{"compound": "MnFeP2O6", "space_group": "Cm", "method": "PBEsol+U", "maximum spin magnetic moment on a single atom [μ_B]": 4.637}